Simulation summary

Compound	Symmetry	System	Method	Remark	Result
BaAs3	C2/m	-	RPA@r2SCAN	-	ΔHf -0.74 eV/atom
Ba2Pt6AlP	#166	-	r²SCAN	-	calculated VBM–CBM gap 0.00 eV
bixbyite In2O3	Ia-3	Ru substituting for In (site 1 of 2), 1 in 16	r²SCAN	doubtful: the run may have ended in a false, metastable or unconverged electronic or spin state	substitutional energy 2.87 eV
SrIrZnGa	#160	neutral v_Ir defect, vs. pure elements, 32 atoms/cell	PBEsol	-	formation energy 1.13 eV
(11-20)-oriented SrCoSeO6 surface	#149	7.3 Å slab	r²SCAN	-	net spin moment 0.26 Bohr magnetons per atom
Ta8Pt	#69	-	HSE12s	-	density of states N(E) averaged over approximately EF ± 0.4 eV 0.722 states/eV per atom
In3Ga9Al12Ge2As22	#8	distant dopant pair	HSE06	doubtful: it includes the strain energy of another functional's geometry	E_int of the pair (< 0 for attraction) -0.549 eV
Ga2Al4N5As	#8	neutral v_N defect (site 3 of 5), vs. pure elements, 24 atoms/cell	r²SCAN	-	formation energy 2.66 eV
(110)-oriented LaYCrN4 surface	#11	7.6 Å slab	HSE06	-	E_vac − E_CBM 1.98 eV
Hf5Fe4Cu	P4/mmm	(101) surface, 12.1 Å film	PBEsol	-	surface energy σ 2.81 J m-2
Ca4Au5Si3	Cm	neutral Si vacancy (site 1 of 3), 36-atom cell, from the pure elements	r²SCAN	-	formation energy 1.41 eV
AgBO2	C2/c	-	r2SCAN-L	-	calculated min. direct gap 1.899 eV
Pd8SeS	#81	-	PET-MAD-S 1.6 (machine-learned potential)	-	ΔHf -0.21 eV/atom
Rb2NaRuF6	Fm-3m	neutral Cu interstitial, 30-atom cell	LDA	-	density of states N(E) averaged over approximately EF ± 0.4 eV 0.525 states/eV per atom; spin polarisation in the vicinity of the Fermi level -43.24 %; total spin magnetic moment of the cell 1.825 μ_B; maximum site-projected spin moment 0.569 μ_B
MnPbTeO6	#149	neutral F_i defect, supercell size: 27 atoms	optB86b-vdW+U	not the ground state; doubtful: the moment doesn't fit the electron count, so bands are partly filled on this k-mesh	total spin magnetic moment of the cell 8.44 μ_B; maximum site-projected spin moment 3.077 μ_B
Hf3Zr2CN4	#139	Bi_Zr defect, site fraction 1/10	r2SCAN+SOC	doubtful	density of states N(E) averaged over approximately EF ± 0.4 eV 0.256 states/eV per atom